First-principles data

At the r2SCAN level, a Zn atom (bonded to 3 O; to 4 O without the defect; 2.39 Å from the defect) at an O vacancy with one H 3.1 Å away (charge -1; as H on metal; the missing O was bonded to 3 In; the metals nearest to the vacant site are In at 1.5 Å, In at 2.1 Å, In at 2.4 Å, Zn at 2.4 Å and In at 3.6 Å) in non-crystalline In-Zn oxide of metal composition In:Zn = 2:1 (remark: not checked against measurements; a learned potential made the glass; it may ionize in a larger cell; metals trap two of the electrons, and in HSE06 such forms are almost never as stable as charge +1; includes a lasting rearrangement of the glass; without the cell's charged background, about 0.2 eV higher per unit of positive charge; with the core hole its sign may differ) shows an initial-state Zn 1s core-level binding energy shift relative to the Zn average in the defect-free film of 1.06 eV and a Zn 1s binding energy shift without final-state effects, relative to the same atom in the absence of the defect of 0.78 eV.
At the r2SCAN level, a Zn atom (bonded to 4 O; 2.46 Å from the defect) at an O vacancy holding two H (charge +2; as one H on metal and a hydroxyl; the missing O was bonded to 1 Ga and 3 Zn; nearest metals Ga at 1.8 Å, Zn at 1.9 Å, Zn at 2.5 Å, Ga at 3.2 Å and Zn at 3.2 Å) in amorphous Ga-Zn oxide (Ga:Zn = 1:5) (remark: not checked against measurements; a learned potential made the glass; without the cell's charged background, about 0.2 eV higher per unit of positive charge; with the core hole its sign may differ) shows an initial-state Zn 1s core-level binding energy shift relative to the Zn average in the defect-free film of 0.43 eV and a Zn 1s binding energy shift without final-state effects, relative to the same atom in the absence of the defect of 0.66 eV.
According to r2SCAN, a Zn atom (bonded to 3 O; to 4 O without the defect; 1.57 Å from the defect) at an O vacancy with one H 3.1 Å away (charge -1; as H on metal; the missing O was bonded to 1 Ga and 2 Zn; the metals nearest to the vacant site are Zn at 1.6 Å, Ga at 1.6 Å, Zn at 2.2 Å, Zn at 2.6 Å and In at 3.3 Å) in amorphous In-Ga-Zn-O (In:Ga:Zn = 2:1:1) (remark: not checked against measurements; a learned potential made the glass; the structure isn't a minimum in HSE06; it may ionize in a larger cell; metals trap two of the electrons, and in HSE06 such forms are almost never as stable as charge +1; without the cell's charged background, about 0.2 eV higher per unit of positive charge; with the core hole its sign may differ) has an initial-state Zn 1s core-level binding energy shift relative to the Zn average in the defect-free film of 0.28 eV and a Zn 1s binding energy shift without final-state effects, relative to the same atom in the absence of the defect of 0.74 eV.
According to r2SCAN, a Zn atom (bonded to 4 O; 2.94 Å from the defect) at an O vacancy with one H 2.9 Å away (charge -1; as H on metal; the missing O was bonded to 4 Zn; the metals nearest to the vacant site are Zn at 1.5 Å, Zn at 1.6 Å, Zn at 1.8 Å, Zn at 2.3 Å and Zn at 3.2 Å) in non-crystalline In-Zn oxide of metal composition In:Zn = 1:2 (remark: not checked against measurements; a learned potential made the glass; it may ionize in a larger cell; metals trap two of the electrons, and in HSE06 such forms are almost never as stable as charge +1; without the cell's charged background, about 0.2 eV higher per unit of positive charge; with the core hole its sign may differ) has an initial-state Zn 1s core-level binding energy shift relative to the Zn average in the defect-free film of 0.05 eV and a Zn 1s binding energy shift without final-state effects, relative to the same atom in the absence of the defect of -0.08 eV.
According to r2SCAN, a Zn atom (bonded to 4 O; 2.29 Å from the defect) at an O vacancy with one H 3.3 Å away (charge -1; as H on metal; the missing O was bonded to 3 In and 1 Zn; the metals nearest to the vacant site are In at 1.7 Å, In at 2.1 Å, In at 2.5 Å, In at 2.7 Å and Zn at 3.7 Å) in amorphous In-Ga-Zn-O (In:Ga:Zn = 3:1:2) (remark: not checked against measurements; a learned potential made the glass; it may ionize in a larger cell; metals trap two of the electrons, and in HSE06 such forms are almost never as stable as charge +1; without the cell's charged background, about 0.2 eV higher per unit of positive charge; with the core hole its sign may differ) has an initial-state Zn 1s core-level binding energy shift relative to the Zn average in the defect-free film of -0.22 eV and a Zn 1s binding energy shift without final-state effects, relative to the same atom in the absence of the defect of -0.25 eV.
At the r2SCAN level, a Zn atom (bonded to 4 O; 3.69 Å from the defect) at an O vacancy (charge +2; the missing O was bonded to 4 In; nearest metals In at 2.4 Å, In at 2.4 Å, In at 2.5 Å, In at 2.6 Å and Zn at 3.7 Å) in amorphous In-Zn oxide (In:Zn = 5:1) (remark: not checked against measurements; a learned potential made the glass; without the cell's charged background, about 0.2 eV higher per unit of positive charge; with the core hole its sign may differ) shows an initial-state Zn 1s core-level binding energy shift relative to the Zn average in the defect-free film of 0.10 eV and a Zn 1s binding energy shift without final-state effects, relative to the same atom in the absence of the defect of 0.25 eV.
According to r2SCAN, a Zn atom (bonded to 4 O; 3.06 Å from the defect) at an O vacancy with one H 3.6 Å away (charge -1; as H on metal; the missing O was bonded to 3 In; the metals nearest to the vacant site are Ga at 1.7 Å, In at 1.7 Å, In at 2.3 Å, In at 3.1 Å and In at 3.1 Å) in amorphous In-Ga-Zn-O (In:Ga:Zn = 3:1:1) (remark: not checked against measurements; a learned potential made the glass; it may ionize in a larger cell; metals trap two of the electrons, and in HSE06 such forms are almost never as stable as charge +1; without the cell's charged background, about 0.2 eV higher per unit of positive charge; with the core hole its sign may differ) has an initial-state Zn 1s core-level binding energy shift relative to the Zn average in the defect-free film of -0.25 eV and a Zn 1s binding energy shift without final-state effects, relative to the same atom in the absence of the defect of 0.23 eV.
At the r2SCAN level, a Zn atom (bonded to 4 O; 3.97 Å from the defect) at interstitial H (charge -1; as H on metal; nearest metals Zn at 1.8 Å, In at 1.8 Å, Zn at 3.2 Å, Ga at 3.4 Å and Ga at 3.7 Å) in amorphous In-Ga-Zn-O (In:Ga:Zn = 4:1:1) (remark: not checked against measurements; a learned potential made the glass; usually not the lowest form at this charge; includes a lasting rearrangement of the glass; without the cell's charged background, about 0.2 eV higher per unit of positive charge; with the core hole its sign may differ) shows an initial-state Zn 1s core-level binding energy shift relative to the Zn average in the defect-free film of 0.30 eV and a Zn 1s binding energy shift without final-state effects, relative to the same atom in the absence of the defect of 0.01 eV.
According to r2SCAN, a Zn atom (bonded to 4 O; to 5 O without the defect; 2.17 Å from the defect) at an O vacancy with one H 3.7 Å away (charge +1; as H on metal; the missing O was bonded to 3 In and 2 Zn; the metals nearest to the vacant site are Zn at 2.2 Å, In at 2.2 Å, In at 2.3 Å, In at 2.5 Å and Zn at 2.5 Å) in amorphous In-Ga-Zn-O (In:Ga:Zn = 2:1:3) (remark: not checked against measurements; a learned potential made the glass; without the cell's charged background, about 0.2 eV higher per unit of positive charge; with the core hole its sign may differ) has an initial-state Zn 1s core-level binding energy shift relative to the Zn average in the defect-free film of 0.24 eV and a Zn 1s binding energy shift without final-state effects, relative to the same atom in the absence of the defect of 0.46 eV.
At the r2SCAN level, a Zn atom (bonded to 4 O; 2.58 Å from the defect) at an O vacancy with one H 5.5 Å away (charge +1; as H on metal; the missing O was bonded to 1 In and 2 Ga; the metals nearest to the vacant site are Ga at 1.8 Å, Ga at 2.1 Å, In at 2.3 Å, Ga at 2.8 Å and Ga at 3.3 Å) in amorphous In-Ga-Zn oxide (In:Ga:Zn = 2:3:1) (remark: not checked against measurements; a learned potential made the glass; without the cell's charged background, about 0.2 eV higher per unit of positive charge; with the core hole its sign may differ) shows an initial-state Zn 1s core-level binding energy shift relative to the Zn average in the defect-free film of 0.32 eV and a Zn 1s binding energy shift without final-state effects, relative to the same atom in the absence of the defect of 0.18 eV.
According to r2SCAN, a Zn atom (bonded to 4 O; 2.39 Å from the defect) at interstitial H (charge -1; as a hydroxyl; nearest metals Zn at 2.4 Å, Zn at 2.4 Å, Zn at 2.5 Å, Zn at 2.8 Å and In at 2.9 Å) in amorphous In-Ga-Zn oxide (In:Ga:Zn = 1:1:2) (remark: not checked against measurements; a learned potential made the glass; it may ionize in a larger cell; metals trap two of the electrons, and in HSE06 such forms are almost never as stable as charge +1; includes a lasting rearrangement of the glass; without the cell's charged background, about 0.2 eV higher per unit of positive charge; with the core hole its sign may differ) has an initial-state Zn 1s core-level binding energy shift relative to the Zn average in the defect-free film of 0.09 eV and a Zn 1s binding energy shift without final-state effects, relative to the same atom in the absence of the defect of 0.14 eV.
At the r2SCAN level, a Zn atom (bonded to 3 O and 1 H; to 4 O without the defect; 1.83 Å from the defect) at an O vacancy holding one H (charge +1; as H on metal; the missing O was bonded to 1 In, 1 Ga and 2 Zn; nearest metals Ga at 1.8 Å, Zn at 2.0 Å, In at 2.5 Å, Zn at 2.6 Å and Ga at 3.2 Å) in amorphous In-Ga-Zn oxide (In:Ga:Zn = 1:1:4) (remark: not checked against measurements; a learned potential made the glass; without the cell's charged background, about 0.2 eV higher per unit of positive charge; with the core hole its sign may differ) shows an initial-state Zn 1s core-level binding energy shift relative to the Zn average in the defect-free film of 0.76 eV and a Zn 1s binding energy shift without final-state effects, relative to the same atom in the absence of the defect of 0.73 eV.